First-principles data

When nitrogen substituting for silicon with added hydrogen close to the interface between Al2O3 and Si(001) (3.5 Å deep in Si, interface 1, top Al2O3/Si(001) interface) is calculated with r2SCAN (remark: one site in one model; includes a wider rearrangement of the stack; the passivant doesn't stay bonded at the defect; not checked against measurements), the binding energy (positive = bound) relative to interstitial H located 7.9 Å into the Si, with the Fermi level at the Si valence band maximum is 1.50 eV.
When a silicon dangling bond with three silicon neighbors after hydrogen addition, close to the interface of HfO2 with Si(001) (distance from interface 2 0.7 Å, within Si, underside (001) face adjoining HfO2) is calculated with r2SCAN (remark: one site in one model; a lower structure may be missing; the same calculation in HSE06 missed its lab check), the binding energy (positive = bound) relative to interstitial H located 7.9 Å into the Si, with the Fermi level at the Si valence band maximum is 2.01 eV, the hydrogen binding energy relative to its interstitial position 7.9 Å into the silicon (Fermi energy at the centre of the Si band gap, positive if favourable) is 2.01 eV and the binding energy EB in the n-type limit (EF at the Si CBM, reference: H interstitial 7.9 Å into the Si, positive means bound) is 1.63 eV.